cubic NaCu3Ru4O12 in Im-3 / r2SCAN+U / Cu 3d orbital occupancy per atom 9.2 / centroid of the occupied Cu 3d PDOS (EF = 0) -4.59 eV / Ru 4d orbital occupancy per atom 5.9 / centroid of the occupied Ru 4d PDOS (EF = 0) -4.08 eV / O 2p orbital occupancy per atom 4.9 / centroid of the occupied O 2p PDOS (EF = 0) -4.83 eV
monoclinic AgCdCl3 in C2/m / r2SCAN + SOC / r2SCAN+SOC band gap 2.47 eV
triclinic AgAu2Al2 in P-1 / r2SCAN meta-GGA / maximum ρλ over the transport axes 20.8 ×10⁻¹⁶ Ω m²
antiperovskite Sr3PbO in Pm-3m / HSE06 hybrid DFT / calculated energy gap 0.15 eV
LiPbWF8 in I-4 / r2SCAN+U / electron band mass 3.20 m₀
orthorhombic KGdNiO3 in Cmcm / r2SCAN+U / average Bader charge of K 0.85 e / average Bader charge of Gd 2.08 e / average Bader charge of Ni 1.11 e / average Bader charge of O -1.35 e
Ba2In(OH)7 in C2/c / r2SCAN meta-GGA / valence-band separation Ev1 − Ev2 0.00 eV
monoclinic Zr3Fe2Pd2As4 in Pm / r2SCAN meta-GGA / magnetic moment per atom 0.38 μ_B/atom
monoclinic IrSiTe in P2_1/c / r2SCAN meta-GGA / stiffness coefficient c11 250 GPa / stiffness coefficient c12 75.7 GPa / stiffness coefficient c13 79.2 GPa / stiffness coefficient c22 326 GPa / stiffness coefficient c23 75.7 GPa / stiffness coefficient c33 269 GPa
monoclinic Nb2W5Mo5 in C2/m / r2SCAN meta-GGA / color coordinate L* 80 / a* value 2 / CIELAB b* 0.00 / C* 2
C12H10Br2Te in I41 / r2SCAN+rVV10 / average Bader charge of C -0.09 e / average Bader charge of H 0.08 e / average Bader charge of Te 1.30 e / average Bader charge of Br -0.50 e
tetragonal Ca2LaAlO in P4/mmm / r2SCAN meta-GGA / mean Bader basin volume V_Bader of Ca 15.1 Å^3 / mean Bader basin volume V_Bader of La 25.9 Å^3 / mean Bader basin volume V_Bader of Al 47.0 Å^3 / mean Bader basin volume V_Bader of O 15.0 Å^3